Relaxed structures from a DFT study of Ge on Si's site at the Si core of the basal 90° Shockley partial in SiC (P63mc)

They can include metastable forms and reference structures, such as a clean host or a free molecule. Learned potentials proposed many of the starting structures, and made any amorphous part.

The defect in the dipole's cell (C448GeSi447, charge +2), relaxed in r2SCAN:
896
Lattice="19.5304 -20.1947 -1.4829 17.7455 20.1947 1.5496 0 0 12.3107" pbc="T T T"
C 7.01 -2.978 -0.084
Si 5.332 -2.253 -0.102
C 19.101 -17.969 -0.028
Si 20.904 -17.345 -0.031
C 20.983 -15.451 -0.008
C 15.69 -15.42 -0.005
Si 17.469 -14.796 -0.002
Si 22.778 -14.828 -0.002
C 17.499 -12.906 0.016
C 22.814 -12.923 0.023
Si 15.739 -12.27 0.019
Si 21.043 -12.287 0.022
Si 26.389 -12.32 0.045
C 10.429 -10.411 0.025
C 15.736 -10.394 0.034
C 21.052 -10.391 0.04
Si 13.964 -9.773 0.035
Si 19.273 -9.759 0.041
Si 24.618 -9.755 0.048
C 8.648 -7.948 0.005
Si 10.42 -7.352 0.038
C 31.808 -5.314 0.028
Si 6.934 -4.85 -0.032
Si 28.182 -4.614 0.045
C 33.724 -2.807 -0.001
C 28.178 -2.643 0.025
Si 31.957 -2.16 -0.01
C 26.398 -10.4 0.051
C 13.941 -7.898 0.051
C 19.251 -7.863 0.059
C 24.614 -7.835 0.061
C 29.972 -7.829 0.052
Si 15.696 -7.256 0.06
Si 21.022 -7.234 0.063
Si 26.397 -7.193 0.063
C 10.412 -5.505 0.061
C 15.645 -5.374 0.083
C 20.97 -5.34 0.081
C 26.384 -5.267 0.074
Si 12.138 -4.816 0.084
Si 17.392 -4.727 0.086
Si 22.737 -4.7 0.086
C 12.084 -2.932 0.13
C 17.279 -2.835 0.108
C 22.628 -2.801 0.11
Si 15.481 -2.218 0.12
Si 20.794 -2.192 0.108
Si 26.274 -2.132 0.103
C 15.258 -0.333 0.147
C 20.591 -0.305 0.126
Si 18.772 0.324 0.121
Si 24.059 0.4 0.147
Si 10.32 -2.406 0.156
C 26.048 -0.238 0.178
Si 13.428 0.279 0.195
C 9.897 -0.573 0.451
C 8.309 -0.558 1.101
C 4.434 -2.875 1.449
Si 7.889 -2.39 1.442
C 2.927 -0.318 1.416
C 29.68 -0.218 1.399
Si 4.759 0.293 1.367
C 4.937 2.183 1.431
Si 6.779 2.766 1.439
Si 18.253 -17.329 1.516
C 23.656 -15.472 1.533
C 18.329 -15.439 1.533
Si 14.841 -14.766 1.539
Si 20.114 -14.81 1.535
Si 7.766 -7.346 1.538
C 7.779 -5.492 1.521
C 31.003 -2.769 1.545
Si 2.712 -2.213 1.453
Si 34.668 -2.188 1.534
Si 29.22 -2.096 1.53
C 34.871 -0.29 1.501
Si 36.686 0.335 1.508
Si 31.476 0.393 1.485
C 31.593 2.279 1.521
Si 33.376 2.893 1.529
C 6.82 4.675 1.494
Si 10.43 10.43 1.543
C 15.799 12.311 1.531
C 21.099 12.285 1.534
Si 17.584 12.931 1.529
Si 22.871 12.89 1.535
Si 12.241 12.969 1.528
C 17.642 14.826 1.508
C 22.907 14.765 1.512
Si 14.097 15.482 1.507
Si 19.434 15.452 1.502
C 19.55 17.35 1.472
Si 17.809 17.995 1.475
C 14.858 -12.889 1.555
C 20.151 -12.913 1.557
C 25.488 -12.948 1.577
Si 13.095 -12.261 1.558
Si 18.385 -12.28 1.559
Si 23.713 -12.299 1.567
C 13.088 -10.4 1.571
C 18.388 -10.393 1.576
C 23.725 -10.392 1.582
Si 11.314 -9.8 1.567
Si 16.614 -9.761 1.578
Si 21.942 -9.757 1.582
Si 27.291 -9.756 1.593
C 11.302 -7.941 1.577
C 16.588 -7.873 1.596
C 21.929 -7.851 1.599
C 27.296 -7.825 1.599
Si 13.054 -7.293 1.593
Si 18.352 -7.242 1.6
Si 23.707 -7.216 1.603
Si 29.081 -7.187 1.592
C 13.019 -5.422 1.618
C 18.296 -5.355 1.62
C 23.669 -5.311 1.619
C 29.096 -5.249 1.584
Si 9.541 -4.915 1.602
Si 14.752 -4.75 1.626
Si 20.053 -4.716 1.624
Si 25.448 -4.656 1.621
Si 30.929 -4.676 1.571
C 19.938 -2.822 1.643
C 25.372 -2.74 1.643
Si 18.125 -2.203 1.647
Si 23.505 -2.17 1.647
C 10.511 2.085 1.647
C 15.942 2.202 1.645
C 21.262 2.229 1.631
C 26.44 2.451 1.638
Si 12.305 2.769 1.645
Si 17.702 2.839 1.632
Si 22.991 2.883 1.639
Si 28.169 3.06 1.568
C 12.238 4.672 1.602
C 17.617 4.726 1.605
C 22.928 4.761 1.601
C 28.188 4.888 1.552
Si 8.627 5.284 1.56
Si 14.021 5.331 1.6
Si 19.378 5.368 1.601
Si 24.665 5.438 1.593
Si 29.955 5.471 1.555
C 8.636 7.217 1.554
C 13.993 7.239 1.577
C 19.341 7.258 1.579
C 24.646 7.302 1.574
C 29.957 7.329 1.565
Si 12.204 7.861 1.568
Si 17.558 7.881 1.576
Si 22.869 7.899 1.575
Si 28.181 7.932 1.567
C 12.207 9.776 1.55
C 17.551 9.772 1.556
C 22.857 9.768 1.561
Si 15.776 10.407 1.551
Si 21.088 10.399 1.555
Si 26.397 10.387 1.566
C 9.557 -3.085 1.666
C 14.652 -2.858 1.657
Si 12.867 -2.259 1.679
C 17.927 -0.317 1.659
C 23.289 -0.281 1.681
Si 16.107 0.31 1.676
Si 21.438 0.343 1.656
C 12.579 -0.377 1.76
Si 10.705 0.186 1.891
Ge 26.719 0.546 1.892
Si 7.492 0.207 2.748
C 5.617 -0.36 2.878
Si 28.901 0.567 2.887
Si 20.904 -17.345 3.048
Si 6.934 -4.85 3.045
C 7.01 -2.978 2.994
Si 5.332 -2.253 2.976
C 32.257 -0.269 3.02
Si 2.073 0.321 2.964
Si 34.055 0.351 3.047
C 7.685 2.105 2.968
C 2.239 2.213 2.986
Si 4.057 2.825 2.979
Si 5.931 5.33 3.034
C 14.973 14.841 3.048
C 20.287 14.809 3.046
Si 22.069 15.424 3.042
Si 16.778 15.464 3.044
C 16.89 17.364 3.019
C 19.103 -17.969 3.052
C 20.983 -15.451 3.071
C 15.691 -15.422 3.072
Si 17.468 -14.797 3.075
Si 22.778 -14.828 3.076
C 17.5 -12.906 3.094
C 22.814 -12.923 3.101
Si 15.74 -12.27 3.097
Si 21.043 -12.287 3.1
Si 26.389 -12.32 3.123
C 10.429 -10.41 3.103
C 15.736 -10.394 3.113
C 21.052 -10.391 3.117
C 26.399 -10.4 3.128
Si 13.964 -9.773 3.113
Si 19.273 -9.759 3.119
Si 24.619 -9.754 3.125
C 8.647 -7.948 3.083
C 13.941 -7.897 3.13
C 19.251 -7.863 3.136
C 24.615 -7.834 3.138
C 29.974 -7.831 3.131
Si 10.42 -7.352 3.116
Si 15.696 -7.256 3.137
Si 21.022 -7.233 3.14
Si 26.398 -7.188 3.14
C 10.412 -5.505 3.139
C 31.813 -5.321 3.111
Si 28.181 -4.594 3.119
C 33.737 -2.815 3.08
C 28.175 -2.606 3.091
Si 31.976 -2.162 3.075
C 34.209 2.241 3.062
C 29.024 2.407 3.065
Si 9.546 2.691 3.138
Si 30.784 2.962 3.071
C 9.528 4.625 3.118
C 14.937 4.71 3.145
C 20.28 4.737 3.142
C 25.546 4.844 3.137
C 30.818 4.825 3.083
Si 11.321 5.294 3.131
Si 16.709 5.354 3.139
Si 22.03 5.386 3.138
Si 27.299 5.483 3.102
C 11.311 7.219 3.109
C 16.672 7.252 3.117
C 21.998 7.269 3.117
C 27.296 7.335 3.104
Si 9.531 7.86 3.094
Si 14.885 7.872 3.112
Si 20.219 7.886 3.115
Si 25.519 7.922 3.112
C 9.537 9.785 3.083
C 14.882 9.772 3.093
C 20.208 9.769 3.097
C 25.511 9.777 3.105
Si 13.105 10.413 3.087
Si 18.437 10.404 3.091
Si 23.736 10.391 3.098
C 13.125 12.329 3.07
C 18.457 12.3 3.071
C 23.738 12.262 3.079
Si 14.92 12.942 3.067
Si 20.233 12.92 3.069
C 15.645 -5.373 3.16
C 20.971 -5.339 3.158
C 26.384 -5.259 3.152
Si 12.138 -4.816 3.161
Si 17.392 -4.727 3.163
Si 22.738 -4.698 3.162
C 12.084 -2.932 3.208
C 17.279 -2.835 3.184
C 22.632 -2.798 3.181
Si 10.32 -2.406 3.233
Si 15.481 -2.218 3.197
Si 20.798 -2.19 3.181
Si 26.228 -2.098 3.209
C 15.258 -0.333 3.223
C 20.599 -0.304 3.191
Si 18.776 0.324 3.191
C 13.248 2.171 3.196
C 18.612 2.215 3.173
C 23.875 2.259 3.179
Si 15.02 2.818 3.179
Si 20.358 2.853 3.168
Si 25.565 2.991 3.176
Si 13.428 0.279 3.272
Si 24.064 0.371 3.262
C 25.84 -0.254 3.401
C 9.897 -0.573 3.529
C 8.309 -0.558 4.179
C 29.636 -0.199 4.43
Si 4.758 0.293 4.446
C 4.434 -2.874 4.527
Si 7.889 -2.39 4.519
Si 2.711 -2.213 4.532
C 2.925 -0.318 4.495
Si 31.428 0.389 4.54
C 4.937 2.183 4.51
Si 6.779 2.766 4.516
C 19.551 17.35 4.55
C 18.001 19.892 4.53
Si 18.249 -17.33 4.593
C 23.656 -15.472 4.611
C 18.328 -15.441 4.611
Si 14.837 -14.77 4.613
Si 20.113 -14.811 4.613
C 14.857 -12.891 4.631
C 20.151 -12.913 4.634
Si 13.094 -12.264 4.633
Si 18.385 -12.28 4.636
Si 23.713 -12.299 4.645
C 13.088 -10.402 4.648
Si 11.313 -9.8 4.645
Si 7.766 -7.346 4.616
C 7.779 -5.492 4.599
Si 30.925 -4.67 4.647
C 30.999 -2.763 4.62
Si 34.672 -2.189 4.615
Si 29.213 -2.064 4.596
C 34.881 -0.292 4.588
Si 36.687 0.334 4.59
C 31.593 2.276 4.595
Si 33.37 2.888 4.604
Si 28.168 3.032 4.621
C 6.82 4.675 4.572
C 28.181 4.874 4.625
Si 8.627 5.284 4.638
Si 29.951 5.462 4.627
C 8.636 7.217 4.632
C 29.955 7.325 4.642
Si 12.205 7.861 4.646
Si 28.181 7.932 4.644
C 12.207 9.776 4.628
C 17.551 9.772 4.634
C 22.856 9.77 4.639
Si 10.431 10.43 4.622
Si 15.776 10.406 4.628
Si 21.087 10.4 4.632
Si 26.397 10.387 4.643
C 15.799 12.31 4.609
C 21.098 12.285 4.612
Si 17.584 12.931 4.606
Si 22.87 12.89 4.613
Si 12.243 12.966 4.609
C 17.642 14.825 4.586
C 22.907 14.765 4.59
Si 14.102 15.479 4.587
Si 19.434 15.452 4.58
Si 17.809 17.995 4.553
C 25.488 -12.948 4.654
C 18.388 -10.393 4.654
C 23.724 -10.392 4.66
Si 16.614 -9.761 4.655
Si 21.942 -9.758 4.66
Si 27.291 -9.755 4.67
C 11.302 -7.942 4.655
C 16.588 -7.873 4.673
C 21.927 -7.853 4.676
C 27.296 -7.824 4.676
Si 13.054 -7.294 4.67
Si 18.352 -7.242 4.678
Si 23.704 -7.218 4.68
Si 29.08 -7.183 4.668
C 13.019 -5.422 4.696
C 18.296 -5.354 4.698
C 23.664 -5.316 4.696
C 29.093 -5.241 4.658
Si 9.541 -4.915 4.679
Si 14.752 -4.75 4.704
Si 20.053 -4.716 4.7
Si 25.442 -4.661 4.703
C 9.557 -3.085 4.744
C 14.653 -2.858 4.734
C 19.939 -2.82 4.717
C 25.349 -2.762 4.735
Si 18.126 -2.201 4.722
Si 23.485 -2.164 4.73
C 17.928 -0.316 4.732
Si 21.416 0.339 4.741
C 10.511 2.085 4.725
C 15.941 2.202 4.721
C 21.251 2.229 4.711
C 26.436 2.387 4.705
Si 12.305 2.769 4.722
Si 17.701 2.838 4.709
Si 22.982 2.881 4.71
C 12.238 4.672 4.68
C 17.617 4.726 4.682
C 22.922 4.763 4.68
Si 14.021 5.33 4.678
Si 19.378 5.367 4.677
Si 24.658 5.445 4.67
C 13.993 7.239 4.654
C 19.341 7.258 4.656
C 24.642 7.309 4.654
Si 17.558 7.88 4.653
Si 22.867 7.902 4.654
Si 12.867 -2.259 4.756
C 12.579 -0.377 4.838
C 23.217 -0.283 4.771
Si 16.108 0.31 4.751
Si 10.705 0.186 4.968
Si 26.622 0.543 4.957
Si 7.493 0.207 5.826
Si 28.827 0.551 5.916
C 5.618 -0.36 5.956
Si 2.071 0.321 6.045
C 7.685 2.105 6.046
C 19.098 -17.97 6.131
Si 20.902 -17.345 6.126
C 20.982 -15.452 6.149
C 15.688 -15.423 6.149
Si 6.934 -4.85 6.123
C 7.01 -2.978 6.072
Si 5.332 -2.253 6.053
Si 31.968 -2.157 6.147
C 32.234 -0.266 6.089
Si 34.037 0.351 6.119
C 2.238 2.213 6.065
C 34.205 2.24 6.14
C 29.012 2.396 6.133
Si 4.057 2.825 6.057
Si 30.772 2.952 6.135
Si 5.931 5.33 6.112
C 18.456 12.301 6.149
Si 14.92 12.941 6.146
Si 20.233 12.92 6.147
C 14.974 14.84 6.128
C 20.287 14.809 6.124
Si 22.069 15.424 6.12
Si 16.779 15.463 6.122
C 16.893 17.363 6.099
Si 17.465 -14.798 6.152
Si 22.777 -14.829 6.153
C 17.499 -12.907 6.171
C 22.814 -12.923 6.178
Si 15.738 -12.271 6.173
Si 21.042 -12.288 6.177
Si 26.389 -12.32 6.2
C 10.429 -10.413 6.181
C 15.736 -10.395 6.19
C 21.051 -10.392 6.195
C 26.398 -10.4 6.206
Si 13.964 -9.774 6.191
Si 19.272 -9.76 6.196
Si 24.618 -9.754 6.203
C 8.648 -7.949 6.161
C 13.941 -7.898 6.207
C 19.249 -7.864 6.214
C 24.614 -7.835 6.216
C 29.973 -7.829 6.207
Si 10.42 -7.352 6.193
Si 15.696 -7.256 6.215
Si 21.02 -7.234 6.218
Si 26.398 -7.191 6.218
C 10.412 -5.505 6.217
C 15.645 -5.373 6.238
C 20.967 -5.341 6.236
C 26.382 -5.266 6.229
C 31.81 -5.319 6.188
Si 12.139 -4.816 6.239
Si 17.392 -4.727 6.241
Si 22.733 -4.701 6.24
Si 28.176 -4.59 6.192
C 33.731 -2.813 6.157
C 28.165 -2.605 6.162
Si 9.546 2.691 6.216
Si 20.352 2.855 6.245
Si 25.561 2.982 6.231
C 9.528 4.625 6.195
C 14.938 4.71 6.222
C 20.277 4.738 6.221
C 25.545 4.837 6.206
C 30.813 4.819 6.158
Si 11.321 5.294 6.209
Si 16.71 5.354 6.217
Si 22.027 5.388 6.214
Si 27.298 5.478 6.171
C 11.311 7.219 6.187
C 16.673 7.252 6.195
C 21.997 7.27 6.195
C 27.295 7.332 6.181
Si 9.531 7.86 6.172
Si 14.885 7.871 6.19
Si 20.218 7.887 6.193
Si 25.519 7.922 6.189
C 9.537 9.785 6.161
C 14.883 9.772 6.171
C 20.207 9.769 6.174
C 25.511 9.777 6.183
Si 13.106 10.412 6.165
Si 18.437 10.405 6.169
Si 23.736 10.391 6.175
C 13.126 12.326 6.15
C 23.738 12.262 6.157
C 12.084 -2.932 6.286
C 17.281 -2.834 6.262
C 22.618 -2.804 6.262
Si 10.32 -2.406 6.311
Si 15.482 -2.217 6.275
Si 20.788 -2.19 6.26
Si 26.219 -2.091 6.271
C 15.26 -0.333 6.301
C 20.573 -0.305 6.274
Si 13.429 0.279 6.349
Si 18.765 0.324 6.272
Si 24.029 0.37 6.32
C 13.248 2.171 6.274
C 18.606 2.215 6.252
C 23.865 2.26 6.252
Si 15.02 2.818 6.256
C 25.821 -0.231 6.426
C 9.897 -0.573 6.607
C 8.309 -0.558 7.257
C 29.612 -0.203 7.494
Si 4.759 0.293 7.523
C 4.434 -2.875 7.605
Si 7.89 -2.39 7.597
Si 2.712 -2.213 7.61
C 2.928 -0.318 7.572
Si 31.397 0.391 7.599
C 4.937 2.183 7.587
Si 6.779 2.766 7.594
C 6.82 4.675 7.649
C 19.55 17.35 7.629
Si 17.808 17.995 7.633
C 17.998 19.892 7.613
Si 18.246 -17.33 7.671
C 23.656 -15.473 7.688
C 18.325 -15.441 7.688
Si 14.835 -14.77 7.688
Si 20.112 -14.812 7.691
C 14.856 -12.892 7.709
C 20.15 -12.914 7.712
C 25.488 -12.948 7.732
Si 13.093 -12.266 7.71
Si 18.384 -12.281 7.713
Si 23.712 -12.299 7.722
C 13.088 -10.404 7.726
C 18.388 -10.393 7.731
C 23.724 -10.392 7.737
Si 11.313 -9.801 7.722
Si 16.614 -9.762 7.733
Si 21.941 -9.758 7.737
Si 27.291 -9.756 7.748
C 11.302 -7.942 7.732
Si 7.766 -7.346 7.693
Si 13.054 -7.293 7.748
Si 29.078 -7.184 7.744
C 7.779 -5.492 7.676
C 29.089 -5.242 7.732
Si 30.921 -4.669 7.722
C 30.988 -2.763 7.695
Si 34.661 -2.188 7.692
Si 29.201 -2.068 7.665
C 34.855 -0.291 7.67
Si 36.677 0.335 7.671
C 31.584 2.275 7.668
Si 33.363 2.887 7.676
Si 28.164 3.035 7.676
C 28.179 4.873 7.7
Si 8.627 5.284 7.716
Si 24.66 5.44 7.742
Si 29.95 5.461 7.698
C 8.636 7.217 7.71
C 13.993 7.239 7.732
C 19.341 7.259 7.735
C 24.644 7.304 7.732
C 29.954 7.323 7.718
Si 12.205 7.861 7.724
Si 17.558 7.88 7.731
Si 22.867 7.9 7.731
Si 28.181 7.929 7.721
C 12.207 9.776 7.706
C 17.55 9.772 7.712
C 22.857 9.768 7.716
Si 10.43 10.431 7.699
Si 15.776 10.406 7.707
Si 21.087 10.4 7.71
Si 26.397 10.386 7.721
C 15.799 12.31 7.688
C 21.099 12.285 7.69
Si 17.584 12.931 7.685
Si 22.871 12.89 7.69
Si 12.242 12.968 7.686
C 17.642 14.825 7.665
C 22.907 14.765 7.667
Si 14.099 15.48 7.664
Si 19.434 15.452 7.659
C 16.588 -7.874 7.751
C 21.926 -7.853 7.754
C 27.295 -7.826 7.753
Si 18.351 -7.242 7.756
Si 23.703 -7.219 7.757
C 13.019 -5.422 7.774
C 18.295 -5.354 7.776
C 23.662 -5.316 7.774
Si 9.542 -4.915 7.757
Si 14.752 -4.75 7.782
Si 20.052 -4.716 7.779
Si 25.439 -4.665 7.773
C 9.557 -3.085 7.821
C 14.653 -2.858 7.812
C 19.937 -2.821 7.8
C 25.343 -2.761 7.801
Si 12.868 -2.258 7.834
Si 18.124 -2.201 7.803
Si 23.476 -2.169 7.803
C 17.924 -0.316 7.816
C 23.197 -0.286 7.838
Si 16.106 0.31 7.832
Si 21.399 0.34 7.815
C 10.512 2.085 7.803
C 15.941 2.202 7.801
C 21.248 2.23 7.789
C 26.427 2.397 7.768
Si 12.305 2.768 7.8
Si 17.7 2.839 7.788
Si 22.977 2.886 7.779
C 12.239 4.671 7.757
C 17.616 4.726 7.761
C 22.922 4.764 7.757
Si 14.021 5.33 7.755
Si 19.377 5.368 7.756
C 12.58 -0.376 7.916
Si 10.706 0.186 8.046
Si 26.595 0.553 7.963
Si 7.493 0.207 8.904
Si 28.775 0.565 8.94
C 5.618 -0.36 9.033
C 7.01 -2.978 9.149
Si 5.332 -2.253 9.131
Si 2.073 0.321 9.12
C 7.685 2.105 9.123
C 2.238 2.212 9.142
Si 4.057 2.825 9.134
C 19.099 -17.969 9.206
Si 20.903 -17.345 9.203
C 20.982 -15.452 9.226
C 15.685 -15.42 9.227
Si 17.466 -14.796 9.23
Si 22.778 -14.828 9.231
C 17.498 -12.906 9.249
C 8.648 -7.949 9.238
Si 6.934 -4.85 9.201
C 33.716 -2.805 9.237
C 28.15 -2.617 9.235
Si 31.944 -2.16 9.226
C 32.17 -0.261 9.179
Si 34.021 0.357 9.205
C 34.194 2.242 9.219
C 29.007 2.391 9.197
Si 30.766 2.955 9.199
C 30.81 4.818 9.234
Si 5.931 5.33 9.19
Si 27.303 5.471 9.249
Si 9.531 7.86 9.249
C 9.537 9.785 9.238
C 14.882 9.773 9.249
Si 13.105 10.413 9.243
Si 18.437 10.405 9.247
C 13.125 12.329 9.228
C 18.457 12.3 9.227
C 23.739 12.261 9.234
Si 14.919 12.943 9.224
Si 20.234 12.92 9.224
C 14.971 14.843 9.207
C 20.287 14.808 9.202
Si 22.069 15.424 9.198
Si 16.777 15.465 9.2
C 16.886 17.366 9.178
C 22.814 -12.923 9.256
Si 15.738 -12.271 9.25
Si 21.042 -12.287 9.255
Si 26.389 -12.32 9.278
C 10.429 -10.413 9.258
C 15.736 -10.395 9.268
C 21.051 -10.392 9.272
C 26.398 -10.401 9.283
Si 13.964 -9.774 9.268
Si 19.272 -9.76 9.274
Si 24.618 -9.755 9.28
C 13.941 -7.898 9.285
C 19.25 -7.863 9.292
C 24.613 -7.836 9.293
C 29.972 -7.829 9.284
Si 10.42 -7.352 9.271
Si 15.696 -7.256 9.293
Si 21.021 -7.234 9.295
Si 26.396 -7.193 9.294
C 10.412 -5.505 9.294
C 15.645 -5.373 9.316
C 20.968 -5.34 9.314
C 26.378 -5.267 9.305
C 31.806 -5.313 9.267
Si 12.139 -4.816 9.316
Si 17.392 -4.727 9.319
Si 22.735 -4.701 9.319
Si 28.171 -4.602 9.266
C 17.279 -2.834 9.341
C 22.624 -2.801 9.345
Si 20.79 -2.19 9.342
Si 26.213 -2.118 9.333
C 18.608 2.215 9.331
C 23.866 2.264 9.326
Si 9.546 2.691 9.294
Si 15.02 2.818 9.335
Si 20.354 2.855 9.324
Si 25.561 2.986 9.287
C 9.529 4.625 9.273
C 14.937 4.71 9.301
C 20.278 4.738 9.299
C 25.548 4.833 9.287
Si 11.321 5.294 9.287
Si 16.709 5.354 9.295
Si 22.027 5.388 9.292
C 11.311 7.218 9.265
C 16.672 7.252 9.273
C 21.997 7.27 9.273
C 27.297 7.325 9.26
Si 14.884 7.872 9.268
Si 20.218 7.887 9.271
Si 25.52 7.919 9.267
C 20.208 9.769 9.252
C 25.512 9.775 9.26
Si 23.737 10.39 9.253
C 12.084 -2.932 9.363
Si 10.32 -2.406 9.388
Si 15.481 -2.218 9.353
C 15.258 -0.333 9.38
C 20.581 -0.304 9.36
C 25.792 -0.245 9.432
Si 13.428 0.279 9.428
Si 18.767 0.324 9.354
Si 23.989 0.377 9.371
C 13.248 2.171 9.352
C 9.897 -0.573 9.684
C 8.309 -0.558 10.334
C 2.928 -0.318 10.649
C 29.34 -0.189 10.621
Si 4.759 0.293 10.6
Si 18.251 -17.328 10.747
C 4.434 -2.875 10.682
Si 7.89 -2.39 10.675
Si 2.712 -2.213 10.687
C 34.868 -0.29 10.735
Si 36.684 0.335 10.741
Si 31.417 0.434 10.705
C 4.937 2.183 10.664
Si 6.779 2.766 10.672
Si 28.181 3.012 10.749
C 6.82 4.675 10.727
C 17.642 14.826 10.742
C 22.907 14.765 10.745
Si 14.094 15.484 10.741
Si 19.434 15.452 10.736
C 19.55 17.35 10.706
Si 17.808 17.995 10.709
C 18 19.892 10.686
C 23.656 -15.472 10.765
C 18.327 -15.44 10.765
Si 14.839 -14.769 10.771
Si 20.113 -14.811 10.768
C 14.855 -12.892 10.787
C 20.15 -12.913 10.79
C 25.488 -12.948 10.81
Si 13.093 -12.263 10.788
Si 18.385 -12.28 10.791
Si 23.713 -12.299 10.8
C 13.088 -10.402 10.802
C 18.388 -10.393 10.809
C 23.724 -10.392 10.815
Si 11.313 -9.8 10.8
Si 16.614 -9.762 10.81
Si 21.942 -9.758 10.815
Si 27.291 -9.757 10.826
C 11.302 -7.942 10.81
C 16.588 -7.874 10.829
C 21.927 -7.853 10.831
C 27.294 -7.826 10.831
Si 7.766 -7.346 10.771
Si 13.054 -7.293 10.825
Si 18.352 -7.242 10.833
Si 23.705 -7.219 10.835
Si 29.078 -7.186 10.821
C 7.779 -5.492 10.754
C 29.087 -5.245 10.81
Si 9.542 -4.915 10.835
Si 30.913 -4.664 10.8
C 30.963 -2.738 10.774
Si 34.664 -2.187 10.766
Si 29.148 -2.1 10.761
C 31.568 2.294 10.752
C 26.446 2.365 10.84
Si 33.368 2.896 10.758
C 12.238 4.672 10.835
C 17.617 4.726 10.839
C 22.925 4.764 10.835
C 28.179 4.851 10.783
Si 8.627 5.284 10.793
Si 14.021 5.331 10.833
Si 19.378 5.368 10.834
Si 24.662 5.441 10.822
Si 29.949 5.456 10.777
C 8.636 7.217 10.787
C 13.993 7.239 10.81
C 19.341 7.259 10.813
C 24.645 7.304 10.808
C 29.953 7.318 10.797
Si 12.204 7.861 10.802
Si 17.558 7.881 10.809
Si 22.867 7.9 10.809
Si 28.181 7.93 10.798
C 12.207 9.776 10.784
C 17.551 9.772 10.789
C 22.857 9.768 10.794
Si 10.43 10.431 10.776
Si 15.776 10.407 10.784
Si 21.088 10.4 10.788
Si 26.397 10.386 10.798
C 15.799 12.311 10.765
C 21.099 12.285 10.767
Si 17.584 12.932 10.762
Si 22.871 12.89 10.768
Si 12.24 12.97 10.764
C 13.019 -5.422 10.851
C 18.296 -5.354 10.854
C 23.665 -5.315 10.853
Si 14.752 -4.75 10.859
Si 20.053 -4.716 10.857
Si 25.444 -4.666 10.854
C 9.557 -3.085 10.899
C 14.652 -2.858 10.89
C 19.937 -2.821 10.879
C 25.361 -2.756 10.884
Si 12.867 -2.259 10.912
Si 18.125 -2.202 10.881
Si 23.489 -2.171 10.887
C 17.926 -0.316 10.896
C 23.238 -0.28 10.929
Si 16.107 0.31 10.91
Si 21.414 0.341 10.901
Si 26.411 0.562 10.917
C 10.511 2.085 10.88
C 15.941 2.202 10.879
C 21.257 2.23 10.868
Si 12.305 2.769 10.878
Si 17.701 2.839 10.867
Si 22.983 2.89 10.86
C 12.579 -0.377 10.994
Si 10.705 0.186 11.124
Si 7.493 0.207 11.981
C 5.618 -0.36 12.111
C 32.216 -0.26 12.233
Si 2.073 0.321 12.196
Si 29.067 0.592 12.225
C 7.685 2.105 12.201
C 2.239 2.213 12.219
Si 4.057 2.825 12.212
Si 34.044 0.357 12.267
C 34.201 2.243 12.292
C 28.989 2.388 12.31
Si 30.787 2.967 12.309
C 30.806 4.821 12.319
Si 5.931 5.33 12.267
Si 27.306 5.477 12.329
C 11.311 7.219 12.342
C 27.298 7.329 12.335
Si 9.531 7.86 12.327
Si 14.884 7.872 12.346
Si 20.219 7.886 12.348
Si 25.52 7.92 12.344
C 9.537 9.785 12.316
C 14.882 9.772 12.326
C 20.208 9.768 12.33
C 25.512 9.776 12.338
Si 13.105 10.413 12.32
Si 18.438 10.405 12.324
Si 23.737 10.39 12.33
C 13.125 12.329 12.304
C 18.457 12.3 12.304
C 23.739 12.261 12.312
Si 14.919 12.943 12.3
Si 20.234 12.92 12.302
C 14.971 14.844 12.282
C 20.287 14.808 12.279
Si 22.07 15.424 12.275
Si 16.777 15.465 12.277
C 16.887 17.365 12.253
C 13.248 2.171 12.429
C 18.612 2.215 12.408
C 23.885 2.269 12.403
Si 9.546 2.691 12.371
Si 15.02 2.818 12.412
Si 20.358 2.855 12.403
Si 25.579 2.987 12.409
C 9.528 4.625 12.35
C 14.937 4.71 12.378
C 20.28 4.738 12.377
C 25.555 4.833 12.356
Si 11.321 5.294 12.364
Si 16.709 5.354 12.373
Si 22.029 5.387 12.372
C 16.672 7.252 12.351
C 21.998 7.269 12.351
C 18.001 19.892 13.761
